gaseous ScCl3(py), name: trichloro(pyridine)scandium / binary-encounter-Bethe (BEB) theory on G0W0 levels//ωB97X-D3(BJ) (remark: not checked against measurements) / total electron impact ionisation cross-section at 12 eV: 0.668 Å² / total electron impact ionisation cross-section at 15 eV: 4.34 Å² / total electron impact ionisation cross-section at 20 eV: 10.3 Å² / total electron impact ionisation cross-section at 30 eV: 18.7 Å² / total electron impact ionisation cross-section at 50 eV: 25.3 Å² / total electron impact ionisation cross-section at 70 eV: 26.5 Å²
gaseous CoCl2, name: cobalt dichloride / binary-encounter-Bethe (BEB) theory on Hartree-Fock orbitals with an ωB97M-V threshold (remark: not checked against measurements) / total electron impact ionisation cross-section at 12 eV: 0.0342 Å² / total electron impact ionisation cross-section at 15 eV: 1.08 Å²